{"formula": "tetragonal Ca1 O6 Sr1 Ti2", "sg": "#121", "xc": "DFT-PBE", "a-axis length [Å]": 5.474, "c [Å]": 7.882, "mass density [g cm⁻³]": 4.492, "mean NN distance [Å]": 2.081, "minimum atomic pair distance r_min [Å]": 1.970}
{"formula": "ZrTe5", "sg": "Cmcm", "case": "W substituting for Zr, 1 in 6", "xc": "rev-vdW-DF2", "a-axis length [Å]": 3.950, "cell parameter along the b axis [Å]": 14.55, "c [Å]": 13.77, "mean dopant–neighbour distance over the 8 closest atoms [Å]": 2.857, "change in average atomic volume [%]": -1.369}
{"formula": "orthorhombic O3 Se1 Zr2", "sg": "#25", "case": "substitutional vanadium impurity at the Zr site (next to 6 O), 1 in every 8 substituted", "xc": "DFT-PBE", "a-axis length [Å]": 3.971, "cell parameter along the b axis [Å]": 7.228, "c [Å]": 7.538, "mean dopant–neighbour distance over the 6 closest atoms [Å]": 2.048, "change in average atomic volume [%]": -1.534}
{"formula": "tetragonal scandium orthotantalate", "sg": "#119", "xc": "DFT-PBEsol", "a-axis length [Å]": 3.920, "c [Å]": 10.20, "mass density [g cm⁻³]": 6.146, "mean NN distance [Å]": 1.988, "average nearest-neighbor distance around Sc (CN = 6) [Å]": 2.104}
{"formula": "rhombohedral Si4 Sn1", "sg": "#160", "case": "Co_Si defect (site 8 of 8), 1 in every 32 substituted", "xc": "DFT-PBEsol", "a-axis length [Å]": 3.974, "c [Å]": 48.88, "mean dopant–neighbour distance over the 4 closest atoms [Å]": 2.201, "change in average atomic volume [%]": -1.550}
{"formula": "palladium", "xc": "DFT-PBE", "a-axis length [Å]": 3.941, "mass density [g cm⁻³]": 11.55, "mean NN distance [Å]": 2.786, "minimum atomic pair distance r_min [Å]": 2.786, "observed": "a = 3.883 Å (fcc, 293 K), density = 12 g/cm³ (at STP)"}
{"formula": "cubic perovskite barium zirconium oxide", "case": "substitutional vanadium impurity at the Zr site, 1 in every 8 substituted", "xc": "DFT-PBEsol", "a-axis length [Å]": 4.155, "mean dopant–neighbour distance over the 6 closest atoms [Å]": 1.993, "change in average atomic volume [%]": -1.977}
{"formula": "rhombohedral scandium orthoaluminate", "sg": "#155", "xc": "DFT-r2SCAN", "a-axis length [Å]": 5.075, "c [Å]": 13.58}